Calculated properties

Q: What does HSE06 on r²SCAN geometries give for an O atom (bonded to 2 In and 1 Zn; to 3 In and 1 Zn without the defect; 2.76 Å from the defect) at an O vacancy (charge +2; the missing O was bonded to 3 In; nearest metals In at 2.3 Å, In at 2.6 Å, In at 2.6 Å, Zn at 2.9 Å and In at 2.9 Å) in amorphous mixed oxide of indium, gallium and zinc in the atomic proportions 5:1:3 (remark: such values missed their lab check; a learned potential made the glass)?
A: The ¹⁷O QCC (C_Q) is 4.31 MHz.

Task: estimate the r²SCAN-D4/SMD//B3LYP-D4 result for the reaction of F⁻ with the Ge(GeH3)2F–H cluster model of Ge that breaks the Ge–H bond in water (3 further explicit waters, etchant at 1 mol/L, associative path) (remark: this method missed its lab check; a structure keeps a stray imaginary mode).
Answer: ΔGPC relative to isolated reactants (T = 25 °C) 2.5 kJ/mol

Q: What does transition-state theory on r²SCAN+rVV10 (no better than guessing on published processes) give for the initial uptake of HfI4 after the inhibitor acetic acid (100 Pa; a layer with a one-molecule gap in each cell wherever it stays) on W(110) (clean) vs. a-SiO2 (4.1 OH nm⁻²) (precursor at 10 Pa) (remark: this method missed its lab check on sticking probabilities; first steps on ideal surfaces, not a film's selectivity; one patch of a glass that a learned potential made; the limits are for a further step that takes 1 s or no time; the reference surface relaxed to a lower form; the slab has a lower form; this approach missed its lab check on selectivity; uptake on SiO2 may be too high; uptake on W(110) is rough)?
A: The lower bound on log10(r_uptake on W(110) / r_uptake on SiO2) at 150 °C is -29.7, the lower bound on log10(r_uptake on W(110) / r_uptake on SiO2) at 250 °C is -27.5, the upper bound of log_10(r_W(110)/r_SiO2), r = uptake rate, at 150 °C is -18.4 and the upper bound of log_10(r_W(110)/r_SiO2), r = uptake rate, at 250 °C is -16.0.

Q: What does r²SCAN+rVV10 give for an isolated slab of 10 cation layers cleaved from bulk α-Al2O3 (corundum, R-3c) along the (11-20) plane (indexed on a 4.8 × 4.8 × 13.0 Å cell, bare) (remark: not checked against measurements; the k-mesh can miss a band edge)?
A: The electron affinity from the bulk CBM, averaged over both surfaces is 1.61 eV.

Q: What does r²SCAN give for a Zn atom (bonded to 3 O and 1 H; to 4 O without the defect; 1.71 Å from the defect) at an O vacancy holding one H (charge -1; as H on metal; the missing O was bonded to 1 Ga and 3 Zn; nearest metals Zn at 1.7 Å, Zn at 1.8 Å, Zn at 2.3 Å, Ga at 2.8 Å and In at 3.5 Å) in amorphous mixed oxide of indium, gallium and zinc in the atomic proportions 1:2:1 (remark: such values missed their lab check; a learned potential made the glass; metals trap two of the electrons, and in HSE06 such forms are almost never as stable as charge +1)?
A: The ⁶⁷Zn NMR quadrupolar coupling parameter C_Q is 21.4 MHz and the η (EFG) is 0.68.

Q: What does r²SCAN+rVV10 give for Lu/Nb co-substituted Pca2₁ ZrO2 (Lu on 12.5% of cation sites, Nb on 12.5% of cation sites) (stress-free, one quasi-random Zr24Lu4Nb4O64 cell)?
A: The cell volume per cation is 33.90 Å3 and the average anion off-centering along the polar direction, relative to the fluorite sites is 0.286 Å.

Task: estimate the r²SCAN result for Si substituting for Co at the coincidence interface of Si-terminated CoSi2(111) with Ti(0001) (one antisite atom per 0.86 nm², matched at 7:12 surface cells, rotated by 10.9°, Ti strained by -2.2% and -2.2%) (remark: not checked against measurements; an idealized interface, with no sites tried inside the Ti; the partner has distorted; the fracture surfaces are metastable; the host has moments that may be an artifact; the interface was relaxed in a higher electronic state; the conductor would break within itself first).
Answer: free-surface segregation energy from a substitutional site in bulk CoSi2 (negative if bound) (antisite atom on the Ti fracture surface) -2.48 eV

Q: What does r²SCAN+rVV10 give for layered hexagonal (held flat) Al0.67Sc0.33N with compensating vacancies on 4.17% of the cation sites and compensating vacancies on 4.17% of the N sites (stress-free, one quasi-random Al30Sc16N46 cell)?
A: The unit-cell dimension a is 3.439 Å and the unit-cell edge c is 4.275 Å.

Q: What does r²SCAN+rVV10 give for a Hf atom (in Cl3Hf; bonded to 3 Cl, and to 2 O of the surface) of the adsorbed product of the step O-H* + HfCl4 → O-HfCl3* + HCl on hydroxylated bixbyite Y2O3(111), with 3.1 bridging OH per nm² (coverage 0.52 per nm²) (remark: the product may have lower forms)?
A: The shortest Hf–Cl bond is 2.41 Å, the maximum Hf–Cl bond length is 2.59 Å, the min. Hf-O bond length (to surface) is 1.91 Å, the length of the longest bond from hafnium to surface oxygen is 1.94 Å and the perpendicular height above the outermost heavy atom of the adsorbate-free substrate is 1.2 Å.

Q: What does r²SCAN give for an In atom (bonded to 5 O; 3.64 Å from the defect) at interstitial H (charge -1; as H on metal; nearest metals Zn at 1.6 Å, Ga at 1.8 Å, In at 3.0 Å, Zn at 3.5 Å and In at 3.5 Å) in amorphous In-Ga-Zn oxide (In:Ga:Zn = 2:1:2) (remark: such values missed their lab check, which had only other elements; a learned potential made the glass; usually not the lowest form at this charge; includes a lasting rearrangement of the glass)?
A: The quadrupole coupling constant C_Q of ¹¹⁵In is 286 MHz and the η (EFG) is 0.39.

Task: estimate the rev-vdW-DF2 result for loss of one F atom from adsorbed SiF3 to the surface, forming SiF2* and F*, on Si-terminated TiSi2 (C54) (111) (remark: this method missed its lab check; the top lies below the separated reactants or products).
Answer: forward activation barrier from the adsorbed reactant 0.44 eV

Q: What does r²SCAN+rVV10 give for the band of the bend of GeH bonded to two Ge and two Si (2 modes per cell) at the reacting site after the step GeH3* → GeH* + H2(g) (at two bonded surface atoms (Ge-GeH3 and Ge-H)) on (110)-oriented silicon with hydrogen surface termination outside the reaction site (1.3 nm² cell) (remark: not checked against measurements; this method's intensities are noisy on Si and Ge, and weak ones by twofold or more; the product may have lower forms)?
A: The surface-normal component of the infrared intensity per cell is 0.1 km/mol.